Simulation summary

We ran LDA on NbIr3 (Pm-3m) and found that its E_f is -0.6 eV atom⁻¹.
When WCoCuAl (Pmm2, #25) is calculated with MACE-MPA-0 (machine-learned potential) (remark: doubtful: it relaxed to a cell whose proportions differ from the given one's by over 8%), the E_f is 0.0 eV atom⁻¹.